Computed values

Crystal, Symmetry, System, Method, Formation energy [eV/atom], observed
Ba6Mg2Bi, P-62m, -, r2SCAN+rVV10, -0.32, -
V, Pm-3m, NSP calculation, r2SCAN meta-GGA, 0.05, -
LaTa2O6, C2/m, -, r2SCAN+rVV10, -3.27, -
AgGePH3Br3, Pc, -, HSE06 hybrid DFT, -0.38, -
MnAl2O5, Cmcm, -, r2SCAN meta-GGA, -2.77, -
AgGa15O16F16, P2, -, r2SCAN+rVV10, -2.36, -
W3S11, P21/m, -, r2SCAN+rVV10, -0.31, -
MgB2C2, Pnma, -, r2SCAN meta-GGA, 0.12, -
RbSbF6, R-3, -, r2SCAN meta-GGA, -2.79, -
Cu5Sn2S7, C2, -, r2SCAN meta-GGA, -0.44, -
Li4Zn2GaSbS8, P1, -, r2SCAN+rVV10, -1.00, -
TlGd4Al3Ta2O16, P21/c, -, r2SCAN+rVV10, -3.39, -
Cu2ZnSiSe2S2, P-4c2, -, r2SCANh, -0.63, -
GaTi17O36, I-4m2, -, r2SCAN meta-GGA, -3.22, -
Mg2SnSe4, P2/m, -, r2SCAN meta-GGA, -0.99, -
ZrSnO3, P21/c, -, r2SCAN meta-GGA, -2.77, -
LaAcAl2O6, Fm-3m, -, r2SCAN meta-GGA, -3.60, -
H4Si3O4, P21/c, -, r2SCAN+D4, -1.63, -
PdTi8As4Te8, R3m, -, r2SCAN meta-GGA, -0.84, -
RuTa4Te4, P4/mcc, -, r2SCAN meta-GGA, -0.39, -
ThPt3, R-3m, -, r2SCAN meta-GGA, -1.04, -
Pr3Cu4Sn4, Immm, -, r2SCAN meta-GGA, -0.58, -
TiVC2, P4/nmm, -, r2SCAN meta-GGA, -0.74, -
CaTe, P63/mmc, -, r2SCAN+rVV10, -1.75, "CaTe (B1, Fm-3m): formation enthalpy = -263.6 kJ/mol (298.15 K)"